compound & symmetry & system & functional & calculated bandgap energy [eV] & expt. \\
\hline
calcite-type GaBO3 & - & - & HSE06 & 6.2 & - \\
wolframite InTaO4 & P2/c & - & HSEsol & 5.4 & - \\
InVO4 & Cmcm & on the r2SCAN structure & LC-ωPBE & 10.2 & - \\
orthorhombic I & - & lattice parameters and atomic positions from r2SCAN+rVV10 & G0W0@r2SCAN, plus r2SCAN's shift by spin-orbit coupling & 1.8 & band gap = 1.35 eV (electrical and photoconductivity measurements) \\